ZrVTa2Ti2C6 (P3m1), -3% biaxial strain in the (0001) plane, other dimensions held | PBE | density of states within about 0.4 eV of the Fermi energy: 0.293 states/eV per atom